Computed values

Be8PbSn7As12P4 in P1
functional: r2SCANh
calculated band gap with spin-orbit coupling: 0.92 eV
density: 5.12 g/cm³
energy above competing phases: 24 meV/atom

LuGa3Nb12O36 in Cm
functional: r2SCANh
calculated band gap: 3.97 eV

Sr4Cu2O7 in C2/m
functional: r2SCAN+U
density: 5.44 g/cm³
energy above competing phases: 46 meV/atom
states at Fermi level: 0.16 per eV per atom

Cs2Pt(IO3)6 in R-3
functional: HSE
calculated least direct gap: 4.04 eV